Simulation summary

| Crystal | Space group | Functional | Result |
|---|---|---|---|
| K2RuONI5 | Pnma | r2SCAN+rVV10 shifted to the HSE06 gap | long-wavelength limit of the optical refractive index n<sub>∞</sub> 2.20; electronic part of the relative permittivity (ε<sub>el</sub>) 4.84; real refractive index (589 nm) 2.43; optical birefringence (λ → ∞) 0.094; birefringence Δn at 589 nm 0.155; direct absorption edge (α = 1 μm⁻¹) 2.46 eV |
| Ni<sub>3</sub>PtZn<sub>4</sub> | Pmmm | r2SCAN meta-GGA | nearest-neighbour Ni–Zn distance 2.47 Å; nearest-neighbour Pt–Zn distance 2.55 Å |
| C<sub>8</sub>H<sub>20</sub>Cl<sub>4</sub>N<sub>2</sub>Pb | P2<sub>1</sub>/c | r2SCAN+rVV10 | Bader partial charge averaged over N sites -1.15 e; Bader partial charge averaged over H sites 0.17 e; Bader partial charge averaged over Pb sites 1.32 e; Bader partial charge averaged over C sites 0.07 e; Bader partial charge averaged over Cl sites -0.73 e |
| ScTiBe<sub>2</sub>Si<sub>2</sub> | P-3m1 | r2SCAN meta-GGA | average volume per atom 14 A^3/atom |
| ZrTa<sub>6</sub>Sn<sub>6</sub> | P6/mmm | r2SCAN meta-GGA | real part of the dielectric function at 633 nm 2.6; imaginary part of the relative permittivity at 633 nm 21 |
| ScZrFeNi | F-43m | r2SCAN meta-GGA | absorptive part of the interband relative permittivity at 0.5 eV 61; absorptive part of the interband relative permittivity at 0.75 eV 38; absorptive part of the interband relative permittivity at 1 eV 31; absorptive part of the interband relative permittivity at 1.25 eV 23; absorptive part of the interband relative permittivity at 1.5 eV 18; absorptive part of the interband relative permittivity at 2 eV 18 |
| WSiO<sub>5</sub> | C2/c | r2SCAN meta-GGA | electron DOS effective mass 2.6 m₀; N<sub>C</sub> (300 K) 1.1e+20 cm⁻³; energy of the next conduction band above the lowest one 0.24 eV; hole effective mass m<sub>h</sub>* 3.0 m₀; density of states effective mass of holes 5.9 m₀; effective valence band density of states (300 K) 3.6e+20 cm⁻³ |
| Se | C2/m | r2SCAN+rVV10 | Se–Se nearest-neighbor distance 2.36 Å |